First-principles data

amorphous germanium-tellurium-sulfur (21 at.% Ge, 18 at.% Te and 61 at.% S) by r2SCAN+rVV10 (remark: a learned potential made the glass) -> density 3.273 g/cm³, Young's modulus 14.7 GPa, mean coordination 2.45, mean bond length 2.299 Å, formation energy -0.141 eV/atom